Calculated properties

gallium interstitial near the heterointerface of an amorphous Al₂O₃ film on amorphous InGaZn₄O₇, 6.7 Å into the amorphous InGaZn4O7 from interface 2, bonded to 5 O at charge +3
functional: HSE06
remark: one site in one model; shallow levels aren't counted; includes a wider rearrangement of the stack; the defect moves or rebonds away from this site
stable charge across the gap of amorphous InGaZn4O7: 3 e